Computed values

We ran SOGGA11 on Hg₆ZnCd₅Se₄Te₈ (space group Fmm2) (+2.4% shear strain between [100] and [010]) and found that its calculated E_g is 0.6 eV.

We ran EAM (force field) on PtNi (space group P213) and found that its cell volume per atom is 13 Å3/atom.

When Ta₄GaGeC₂ (space group P-6m2) is calculated with LAK, the DOS near E_F (about ±0.2 eV) is 0.355 states/eV per atom.

When Au₃SbO₄ (space group P-43n) is calculated with r2SCAN, the D_calc is 10.43 g/cm³, the avg. NN distance r_NN is 2.093 Å and the lattice parameter a is 6.277 Å.

We ran rVV10 on Bi₄As₂Te₃ (space group P-3m1) and found that its wavenumber of the lowest-lying optical phonon at the Brillouin zone centre (negative if imaginary) is -25.86 cm^-1.

We ran r2SCAN on NaLaSi₂O₆ (space group P4/mmm) (remark: doubtful) and found that its reciprocal of the direction-averaged inverse hole effective mass is 1.155 mₑ.

When Cd₂HfTiO₆ (space group R3) (-1.5% uniaxial strain along [0001]) is calculated with PBEsol, the electron effective mass is 0.78 mₑ.

We ran r2SCAN on V₂Pt₃ (space group Immm) (-1.5% biaxial strain in the (100) plane) and found that its DOS near E_F (about ±0.2 eV) is 0.805 states/eV per atom, its strain energy per atom is 11.64 meV per atom and its average in-plane normal stress (+ tensile, − compressive) is -8.704 GPa.

We ran PBE0 on Ba₃SiSe (space group Imma) and found that its calculated E_g is 1.1 eV.

When CdSn₅Te₆ (space group C2/m) is calculated with BEEF-vdW, the cell volume per atom is 33 Å3/atom.

When Ba₂ZnF₆ (space group I4/mmm) (-3% biaxial strain in the (110) plane) is calculated with PBEsol, the cell volume per atom is 14 Å3/atom.

We ran r2SCAN+rVV10 on Mg₂AgAlTe₄ (space group I-42m) (-1.5% biaxial strain in the (100) plane) and found that its cell volume per atom is 31 Å3/atom.